Calculations on CaPtSi in P2_1/c with MS1 yield an average DOS within approximately ±0.4 eV of the Fermi level of 0.253 states/eV per atom. With r2SCAN+D3(BJ), we obtain for K4In4AsP3 in P1 a heat of formation of -0.55 eV/atom. With GGA-PBEsol, we obtain for the (110) surface of VMnCoSi in F-43m (7.9 Å film) a calculated band gap of 0.00 eV. With r²SCAN, we obtain for PbClBr in Pnma a heat of formation of -1.31 eV/atom. With GGA-PBEsol, we obtain for Ca2Pt2In(010) in C2/c (film thickness 8.5 Å) a calculated band gap of 0.00 eV. With rev-vdW-DF2, we obtain for a neutral Rh antisite on the Hf site (Rh_Hf) in Hf3Rh2In3 in P31m (supercell size: 48 atoms, reference: pure elements) (remark: doubtful: it includes the strain energy of another functional's geometry) a defect formation energy of 1.40 eV. With sX-LDA, we obtain for SnO(010) in P2_12_12_1 (film thickness 13.6 Å) a calculated band gap of 1.50 eV. As measured, bulk SnO (P4/nmm) has a band gap of 0.7 eV. With r²SCAN, we obtain for a film with its surfaces parallel to the (001) planes of Y5GeTe4 (thickness ≈ 9 Å) a vacuum work function of 2.95 eV.